Relaxed structures from a DFT study of Bi on Pt's site at the 1/2⟨110⟩ 60° dislocation in Pt (Fm-3m)

They can include metastable forms and reference structures, such as a clean host or a free molecule. Learned potentials proposed many of the starting structures, and made any amorphous part.

The defect in the dipole's cell (BiPt629), relaxed in PBEsol with the first 426 atoms held:
630
Lattice="42.2779 0 -0.6929 1.1936 27.1104 0.6847 0 0 8.3149" pbc="T T T"
Pt 24.826 0.915 -0.37
Pt 19.886 1.14 -0.294
Pt 26.504 3.087 -0.287
Pt 14.929 1.365 -0.198
Pt 28.166 5.28 -0.194
Pt 23.306 5.441 -0.23
Pt 25.012 7.633 -0.173
Pt 39.349 7.726 -0.17
Pt 31.406 2.979 -0.138
Pt 41.211 3.319 -0.053
Pt 33.006 5.25 -0.098
Pt 37.839 5.403 -0.083
Pt 29.799 7.508 -0.136
Pt 34.577 7.553 -0.115
Pt 26.667 9.852 -0.117
Pt 36.293 3.096 -0.031
Pt 23.578 12.271 -0.046
Pt 20.491 14.74 0.061
Pt 22.11 16.962 0.119
Pt 6.497 8.136 0.16
Pt 23.827 19.183 0.162
Pt 19.104 19.406 0.208
Pt 20.867 21.591 0.25
Pt 3.283 10.302 0.276
Pt 22.611 23.738 0.27
Pt 24.325 25.874 0.278
Pt 1.832 7.935 0.397
Pt 19.376 26.111 0.375
Pt 3.902 3.552 0.641
Pt 0.425 5.613 0.55
Pt 2.385 1.282 0.67
Pt 5.384 5.79 0.67
Pt 7.409 1.505 0.841
Pt 27.291 0.828 1.023
Pt 22.359 1.022 1.047
Pt 17.409 1.259 1.143
Pt 24.053 3.176 1.091
Pt 12.444 1.446 1.191
Pt 28.954 3.017 1.151
Pt 19.124 3.394 1.151
Pt 9.064 3.68 1.159
Pt 30.59 5.237 1.244
Pt 25.738 5.352 1.16
Pt 20.866 5.542 1.173
Pt 15.929 5.752 1.247
Pt 27.405 7.556 1.227
Pt 22.625 7.728 1.214
Pt 41.734 7.829 1.162
Pt 14.135 3.605 1.255
Pt 35.419 5.313 1.308
Pt 40.266 5.507 1.277
Pt 10.762 5.854 1.346
Pt 32.19 7.507 1.269
Pt 36.963 7.631 1.253
Pt 17.899 7.949 1.26
Pt 13.284 8.148 1.343
Pt 29.034 9.793 1.27
Pt 24.306 9.941 1.27
Pt 19.616 10.17 1.302
Pt 25.925 12.167 1.324
Pt 42.171 1.156 1.377
Pt 38.747 3.204 1.353
Pt 8.763 8.133 1.436
Pt 14.958 10.408 1.369
Pt 21.236 12.392 1.36
Pt 16.558 12.638 1.411
Pt 22.828 14.614 1.423
Pt 2.049 26.11 1.411
Pt 7.009 26.345 1.436
Pt 10.299 10.499 1.458
Pt 11.866 12.784 1.473
Pt 18.149 14.861 1.467
Pt 13.451 15.044 1.499
Pt 8.742 15.061 1.545
Pt 19.773 17.083 1.526
Pt 15.062 17.283 1.539
Pt 10.327 17.362 1.539
Pt 7.154 19.589 1.536
Pt 3.893 21.74 1.505
Pt 8.726 21.892 1.52
Pt 5.439 24.047 1.453
Pt 5.625 10.413 1.583
Pt 7.17 12.741 1.56
Pt 4.032 14.919 1.631
Pt 5.595 17.263 1.58
Pt 21.477 19.298 1.577
Pt 16.719 19.502 1.596
Pt 11.931 19.631 1.558
Pt 23.322 21.483 1.603
Pt 13.566 21.857 1.617
Pt 25.098 23.625 1.606
Pt 10.327 24.161 1.561
Pt 4.186 8.041 1.68
Pt 0.937 10.184 1.742
Pt 2.468 12.557 1.679
Pt 18.426 21.693 1.653
Pt 20.14 23.853 1.695
Pt 15.229 24.049 1.711
Pt 21.849 25.993 1.715
Pt 11.971 26.372 1.709
Pt 16.908 26.219 1.792
Pt 2.878 5.714 1.933
Pt 1.406 3.435 2.005
Pt 4.893 1.414 2.082
Pt 6.46 3.672 2.175
Pt 24.826 0.915 2.402
Pt 19.886 1.14 2.478
Pt 9.943 1.492 2.474
Pt 26.504 3.087 2.484
Pt 21.594 3.28 2.498
Pt 23.306 5.441 2.541
Pt 14.929 1.365 2.573
Pt 31.406 2.979 2.634
Pt 16.637 3.508 2.587
Pt 28.166 5.28 2.577
Pt 18.411 5.65 2.59
Pt 8.079 5.824 2.644
Pt 29.799 7.508 2.636
Pt 25.012 7.633 2.599
Pt 39.349 7.726 2.602
Pt 20.252 7.835 2.617
Pt 36.293 3.096 2.741
Pt 41.211 3.319 2.719
Pt 11.615 3.668 2.662
Pt 33.006 5.25 2.674
Pt 37.839 5.403 2.688
Pt 13.394 5.828 2.683
Pt 34.577 7.553 2.657
Pt 15.576 8.061 2.684
Pt 26.667 9.852 2.654
Pt 21.955 10.049 2.667
Pt 17.285 10.295 2.717
Pt 23.578 12.271 2.726
Pt 11.017 8.177 2.773
Pt 12.629 10.482 2.798
Pt 18.898 12.518 2.77
Pt 14.214 12.732 2.826
Pt 20.491 14.74 2.833
Pt 2.986 23.939 2.84
Pt 4.534 26.236 2.789
Pt 6.497 8.136 2.932
Pt 7.97 10.47 2.898
Pt 9.519 12.784 2.899
Pt 15.803 14.967 2.87
Pt 11.096 15.078 2.904
Pt 22.11 16.962 2.891
Pt 17.423 17.193 2.923
Pt 7.96 17.331 2.938
Pt 12.695 17.344 2.923
Pt 23.827 19.183 2.934
Pt 4.767 19.512 2.939
Pt 9.541 19.634 2.925
Pt 6.312 21.83 2.886
Pt 11.142 21.902 2.95
Pt 7.883 24.131 2.87
Pt 9.486 26.403 2.935
Pt 3.283 10.302 3.048
Pt 4.817 12.664 3.001
Pt 6.387 15.004 2.968
Pt 19.104 19.406 2.98
Pt 14.325 19.58 2.967
Pt 20.867 21.591 3.021
Pt 15.994 21.783 3.035
Pt 22.611 23.738 3.042
Pt 12.779 24.121 3.044
Pt 24.325 25.874 3.05
Pt 17.681 23.958 3.103
Pt 19.376 26.111 3.147
Pt 1.832 7.935 3.169
Pt 14.443 26.308 3.173
Pt 0.425 5.613 3.322
Pt 2.385 1.282 3.441
Pt 3.902 3.552 3.412
Pt 5.385 5.79 3.442
Pt 7.409 1.505 3.613
Pt 27.291 0.828 3.794
Pt 22.359 1.022 3.818
Pt 17.409 1.259 3.915
Pt 28.954 3.017 3.923
Pt 24.053 3.176 3.863
Pt 19.124 3.394 3.923
Pt 9.064 3.68 3.931
Pt 25.738 5.352 3.931
Pt 20.866 5.543 3.944
Pt 41.734 7.829 3.933
Pt 12.444 1.446 3.963
Pt 14.135 3.605 4.027
Pt 30.59 5.237 4.016
Pt 40.266 5.507 4.048
Pt 15.929 5.752 4.018
Pt 32.19 7.507 4.04
Pt 27.405 7.556 3.998
Pt 36.963 7.631 4.025
Pt 22.625 7.728 3.986
Pt 17.9 7.949 4.032
Pt 29.034 9.793 4.042
Pt 24.306 9.941 4.042
Pt 42.171 1.156 4.149
Pt 38.747 3.204 4.125
Pt 35.419 5.313 4.079
Pt 10.763 5.854 4.118
Pt 13.284 8.148 4.114
Pt 19.616 10.17 4.074
Pt 14.958 10.408 4.14
Pt 25.925 12.167 4.095
Pt 21.236 12.392 4.132
Pt 8.763 8.133 4.208
Pt 10.299 10.499 4.23
Pt 16.558 12.638 4.183
Pt 11.866 12.784 4.245
Pt 22.828 14.614 4.195
Pt 18.149 14.861 4.239
Pt 5.439 24.047 4.225
Pt 2.049 26.11 4.182
Pt 7.009 26.345 4.208
Pt 7.17 12.741 4.331
Pt 13.451 15.044 4.271
Pt 8.742 15.061 4.316
Pt 19.773 17.083 4.298
Pt 15.062 17.283 4.311
Pt 10.327 17.362 4.311
Pt 21.477 19.298 4.349
Pt 7.153 19.589 4.308
Pt 11.931 19.631 4.33
Pt 3.893 21.74 4.277
Pt 8.726 21.892 4.292
Pt 10.327 24.161 4.332
Pt 5.625 10.413 4.355
Pt 2.468 12.557 4.45
Pt 4.032 14.919 4.403
Pt 5.595 17.263 4.352
Pt 16.719 19.502 4.367
Pt 23.322 21.483 4.375
Pt 18.426 21.693 4.425
Pt 13.566 21.857 4.389
Pt 25.097 23.625 4.377
Pt 4.186 8.041 4.452
Pt 0.937 10.184 4.514
Pt 20.14 23.853 4.467
Pt 15.229 24.049 4.482
Pt 21.849 25.992 4.487
Pt 11.971 26.372 4.48
Pt 16.908 26.219 4.564
Pt 2.878 5.714 4.705
Pt 1.406 3.435 4.777
Pt 4.894 1.414 4.854
Pt 6.46 3.672 4.947
Pt 24.826 0.915 5.174
Pt 19.886 1.14 5.25
Pt 9.943 1.492 5.246
Pt 14.929 1.365 5.345
Pt 26.504 3.087 5.256
Pt 21.594 3.28 5.27
Pt 28.166 5.28 5.349
Pt 23.306 5.441 5.313
Pt 31.406 2.979 5.406
Pt 16.638 3.508 5.359
Pt 11.615 3.668 5.433
Pt 33.006 5.25 5.445
Pt 18.412 5.65 5.362
Pt 8.079 5.824 5.416
Pt 29.799 7.508 5.408
Pt 25.012 7.633 5.37
Pt 34.577 7.553 5.428
Pt 39.349 7.726 5.373
Pt 20.252 7.835 5.389
Pt 26.667 9.852 5.426
Pt 21.955 10.049 5.439
Pt 36.293 3.096 5.513
Pt 41.211 3.319 5.491
Pt 37.839 5.403 5.46
Pt 13.394 5.828 5.455
Pt 15.576 8.061 5.456
Pt 11.017 8.177 5.545
Pt 17.285 10.295 5.489
Pt 23.578 12.271 5.498
Pt 18.898 12.518 5.542
Pt 12.629 10.482 5.569
Pt 14.214 12.732 5.597
Pt 20.491 14.74 5.604
Pt 15.803 14.967 5.641
Pt 2.986 23.939 5.612
Pt 7.883 24.131 5.642
Pt 4.534 26.236 5.56
Pt 6.497 8.136 5.703
Pt 7.97 10.47 5.67
Pt 9.519 12.784 5.67
Pt 6.387 15.004 5.739
Pt 11.096 15.078 5.675
Pt 22.11 16.962 5.663
Pt 17.423 17.193 5.695
Pt 7.96 17.331 5.71
Pt 12.695 17.344 5.695
Pt 23.827 19.183 5.705
Pt 4.767 19.512 5.711
Pt 9.541 19.634 5.697
Pt 14.325 19.58 5.739
Pt 6.312 21.83 5.658
Pt 11.142 21.902 5.722
Pt 9.486 26.403 5.706
Pt 3.283 10.302 5.819
Pt 4.817 12.664 5.772
Pt 19.104 19.406 5.751
Pt 20.867 21.591 5.793
Pt 15.994 21.783 5.807
Pt 22.61 23.738 5.813
Pt 12.779 24.121 5.815
Pt 24.325 25.874 5.822
Pt 1.832 7.935 5.94
Pt 17.68 23.958 5.875
Pt 19.376 26.111 5.919
Pt 14.443 26.308 5.944
Pt 0.425 5.613 6.093
Pt 2.385 1.282 6.213
Pt 3.902 3.552 6.184
Pt 5.385 5.79 6.213
Pt 7.409 1.505 6.384
Pt 27.291 0.828 6.566
Pt 22.359 1.022 6.59
Pt 24.053 3.176 6.634
Pt 17.409 1.259 6.687
Pt 12.444 1.446 6.735
Pt 28.954 3.017 6.695
Pt 19.124 3.394 6.695
Pt 9.064 3.68 6.702
Pt 25.738 5.352 6.703
Pt 20.866 5.543 6.716
Pt 41.734 7.829 6.705
Pt 14.135 3.605 6.798
Pt 30.59 5.237 6.788
Pt 40.266 5.507 6.82
Pt 15.929 5.752 6.79
Pt 32.19 7.507 6.812
Pt 27.405 7.556 6.77
Pt 36.963 7.631 6.797
Pt 22.625 7.728 6.758
Pt 17.9 7.949 6.803
Pt 29.034 9.793 6.814
Pt 24.306 9.941 6.814
Pt 19.616 10.17 6.846
Pt 42.171 1.156 6.921
Pt 38.747 3.204 6.897
Pt 35.419 5.313 6.851
Pt 10.762 5.854 6.889
Pt 13.284 8.148 6.886
Pt 14.958 10.408 6.912
Pt 25.925 12.167 6.867
Pt 21.236 12.392 6.904
Pt 8.763 8.133 6.98
Pt 10.299 10.499 7.002
Pt 16.558 12.638 6.954
Pt 11.866 12.784 7.017
Pt 22.828 14.614 6.966
Pt 18.149 14.861 7.011
Pt 13.451 15.044 7.042
Pt 3.893 21.74 7.048
Pt 5.439 24.047 6.996
Pt 2.049 26.11 6.954
Pt 7.009 26.345 6.979
Pt 5.625 10.413 7.126
Pt 7.17 12.741 7.103
Pt 8.742 15.061 7.088
Pt 19.773 17.083 7.07
Pt 5.595 17.263 7.123
Pt 15.062 17.283 7.083
Pt 10.327 17.362 7.083
Pt 21.477 19.298 7.12
Pt 16.719 19.502 7.139
Pt 7.153 19.589 7.08
Pt 11.931 19.631 7.101
Pt 23.322 21.483 7.147
Pt 8.726 21.892 7.063
Pt 25.097 23.625 7.149
Pt 10.327 24.161 7.104
Pt 4.186 8.041 7.224
Pt 2.468 12.557 7.222
Pt 4.032 14.919 7.174
Pt 18.426 21.693 7.196
Pt 13.566 21.857 7.16
Pt 20.14 23.853 7.239
Pt 0.937 10.184 7.286
Pt 15.229 24.049 7.254
Pt 21.849 25.992 7.259
Pt 16.908 26.219 7.336
Pt 11.971 26.372 7.252
Pt 1.406 3.435 7.549
Pt 2.878 5.714 7.477
Pt 4.893 1.414 7.625
Pt 6.46 3.672 7.718
Pt 9.943 1.492 8.018
Pt 21.594 3.28 8.042
Pt 16.637 3.508 8.131
Pt 18.411 5.65 8.134
Pt 11.615 3.668 8.205
Pt 8.079 5.824 8.187
Pt 13.393 5.828 8.227
Pt 20.252 7.835 8.16
Pt 15.576 8.061 8.227
Pt 21.955 10.049 8.211
Pt 11.017 8.177 8.317
Pt 17.285 10.295 8.261
Pt 12.629 10.482 8.341
Pt 18.898 12.518 8.314
Pt 4.533 26.236 8.332
Pt 7.97 10.47 8.442
Pt 14.214 12.732 8.369
Pt 9.519 12.784 8.442
Pt 15.803 14.967 8.413
Pt 11.096 15.078 8.447
Pt 6.312 21.83 8.429
Pt 2.986 23.939 8.384
Pt 7.883 24.131 8.414
Pt 4.817 12.664 8.544
Pt 6.387 15.004 8.511
Pt 17.423 17.193 8.467
Pt 7.96 17.331 8.482
Pt 12.695 17.344 8.467
Pt 4.767 19.512 8.483
Pt 9.541 19.634 8.468
Pt 14.325 19.58 8.511
Pt 11.142 21.902 8.493
Pt 9.485 26.403 8.478
Pt 15.994 21.783 8.578
Pt 17.68 23.958 8.647
Pt 12.779 24.121 8.587
Pt 14.443 26.308 8.716
Pt 29.761 0.773 -0.287
Pt 40.862 10.071 -0.265
Pt 42.399 12.44 -0.336
Pt 39.262 14.578 -0.262
Pt 36.134 9.875 -0.159
Pt 37.699 12.215 -0.214
Pt 31.402 9.774 -0.116
Pt 28.276 12.091 -0.077
Pt 32.987 12.072 -0.122
Pt 29.86 14.347 -0.051
Pt 34.56 14.392 -0.139
Pt 34.721 0.794 -0.02
Pt 39.682 1.034 0.01
Pt 25.168 14.494 0.011
Pt 31.423 16.629 -0.031
Pt 26.764 16.721 0.055
Pt 28.42 18.983 0.094
Pt 32.9 18.997 0.068
Pt 30.837 21.277 0.124
Pt 25.792 21.38 0.181
Pt 27.592 23.534 0.181
Pt 29.284 25.698 0.242
Pt 32.622 23.483 0.287
Pt 34.317 25.632 0.574
Pt 36.366 21.362 0.745
Pt 39.343 25.864 0.741
Pt 37.831 23.597 0.756
Pt 42.8 23.826 0.777
Pt 41.312 21.532 0.857
Pt 39.938 19.199 1.023
Pt 40.051 12.322 1.113
Pt 41.609 14.696 1.06
Pt 38.458 16.822 1.142
Pt 38.501 9.962 1.18
Pt 35.342 12.129 1.225
Pt 36.918 14.446 1.196
Pt 32.251 0.742 1.257
Pt 33.85 3.012 1.322
Pt 33.768 9.809 1.256
Pt 30.632 12.059 1.289
Pt 32.211 14.353 1.294
Pt 33.76 16.666 1.3
Pt 35.231 19.003 1.298
Pt 37.199 0.909 1.4
Pt 27.513 14.4 1.367
Pt 29.092 16.648 1.4
Pt 24.437 16.835 1.476
Pt 30.655 18.957 1.476
Pt 26.14 19.068 1.518
Pt 28.329 21.309 1.531
Pt 33.663 21.318 1.54
Pt 2.389 19.417 1.588
Pt 30.106 23.484 1.564
Pt 26.802 25.772 1.627
Pt 0.877 17.064 1.679
Pt 31.787 25.664 1.724
Pt 35.272 23.474 2.002
Pt 36.839 25.729 2.099
Pt 41.837 25.989 2.119
Pt 38.857 21.426 2.235
Pt 40.323 23.709 2.174
Pt 42.302 19.311 2.328
Pt 42.399 12.439 2.436
Pt 40.806 16.946 2.444
Pt 29.761 0.778 2.482
Pt 40.861 10.07 2.507
Pt 39.266 14.572 2.511
Pt 37.566 19.09 2.505
Pt 36.132 9.871 2.613
Pt 32.987 12.079 2.649
Pt 37.702 12.196 2.56
Pt 34.561 14.394 2.633
Pt 36.116 16.706 2.606
Pt 31.402 9.778 2.654
Pt 28.278 12.091 2.694
Pt 29.862 14.35 2.72
Pt 31.424 16.636 2.742
Pt 34.727 0.799 2.752
Pt 39.684 1.035 2.78
Pt 25.167 14.493 2.782
Pt 26.761 16.719 2.826
Pt 32.941 19.013 2.782
Pt 28.408 18.985 2.876
Pt 31.01 21.297 2.879
Pt 1.471 21.64 2.91
Pt 3.234 17.172 3.009
Pt 25.815 21.383 2.951
Pt 27.602 23.538 2.954
Pt 32.678 23.478 3.034
Pt 29.288 25.702 3.013
Pt 1.68 14.811 3.076
Pt 34.33 25.642 3.346
Pt 36.341 21.344 3.5
Pt 37.829 23.59 3.534
Pt 42.803 23.828 3.546
Pt 39.347 25.864 3.513
Pt 41.325 21.534 3.624
Pt 41.61 14.696 3.832
Pt 39.943 19.201 3.767
Pt 40.051 12.322 3.887
Pt 38.458 16.828 3.909
Pt 32.255 0.742 4.029
Pt 33.768 9.809 4.027
Pt 38.5 9.962 3.955
Pt 35.342 12.129 3.996
Pt 36.92 14.447 3.954
Pt 35.238 18.981 4.014
Pt 33.85 3.012 4.094
Pt 30.632 12.058 4.061
Pt 27.512 14.399 4.138
Pt 32.211 14.352 4.066
Pt 33.757 16.667 4.07
Pt 37.201 0.911 4.171
Pt 29.091 16.648 4.173
Pt 24.437 16.835 4.248
Pt 30.675 18.962 4.207
Pt 26.138 19.068 4.289
Pt 28.349 21.315 4.298
Pt 33.636 21.314 4.322
Pt 30.123 23.49 4.32
Pt 2.388 19.417 4.36
Pt 26.802 25.774 4.399
Pt 0.877 17.065 4.454
Pt 31.79 25.676 4.486
Pt 35.264 23.473 4.775
Pt 40.348 23.722 4.942
Pt 36.843 25.731 4.87
Pt 41.85 25.996 4.889
Pt 38.903 21.44 4.993
Pt 42.292 19.314 5.104
Pt 42.399 12.44 5.208
Pt 40.801 16.955 5.216
Pt 37.601 19.106 5.231
Pt 29.763 0.776 5.256
Pt 40.862 10.071 5.28
Pt 37.699 12.213 5.335
Pt 39.263 14.578 5.283
Pt 31.402 9.774 5.425
Pt 36.134 9.874 5.385
Pt 32.986 12.073 5.419
Pt 34.561 14.39 5.402
Pt 36.111 16.718 5.37
Pt 34.727 0.797 5.524
Pt 28.275 12.089 5.465
Pt 29.858 14.345 5.49
Pt 31.42 16.625 5.513
Pt 32.926 18.984 5.539
Pt 39.689 1.04 5.554
Pt 25.168 14.493 5.553
Pt 26.764 16.721 5.598
Pt 28.422 18.984 5.64
Pt 30.89 21.283 5.644
Pt 25.797 21.382 5.719
Pt 1.473 21.639 5.683
Pt 27.597 23.537 5.721
Pt 1.68 14.812 5.848
Pt 3.234 17.172 5.781
Pt 32.645 23.5 5.781
Pt 29.288 25.701 5.783
Pt 34.33 25.637 6.122
Pt 36.438 21.44 6.241
Pt 37.887 23.644 6.305
Pt 42.808 23.829 6.32
Pt 39.37 25.887 6.285
Pt 41.324 21.536 6.402
Pt 41.608 14.699 6.603
Pt 39.923 19.209 6.551
Pt 38.5 9.966 6.725
Pt 40.051 12.325 6.658
Pt 36.913 14.473 6.73
Pt 38.452 16.836 6.678
Pt 32.25 0.739 6.8
Pt 33.768 9.807 6.799
Pt 30.628 12.049 6.833
Pt 35.342 12.131 6.768
Pt 32.2 14.327 6.837
Pt 33.75 16.64 6.842
Bi 35.223 19.161 6.84
Pt 37.194 0.907 6.945
Pt 33.849 3.011 6.866
Pt 27.512 14.399 6.91
Pt 29.092 16.647 6.944
Pt 24.439 16.835 7.019
Pt 30.685 18.95 6.989
Pt 26.138 19.068 7.06
Pt 2.388 19.416 7.132
Pt 28.29 21.307 7.067
Pt 33.334 21.343 7.103
Pt 30.101 23.485 7.094
Pt 0.875 17.066 7.225
Pt 26.802 25.772 7.17
Pt 31.782 25.665 7.263
Pt 35.215 23.431 7.55
Pt 36.821 25.718 7.643
Pt 40.34 23.717 7.72
Pt 41.846 25.993 7.665
Pt 38.872 21.436 7.778
Pt 42.289 19.314 7.872
Pt 40.8 16.954 7.986
Pt 37.6 19.082 8.063
Pt 36.111 16.711 8.156
Pt 1.47 21.638 8.456
Pt 1.68 14.811 8.618
Pt 3.234 17.171 8.552
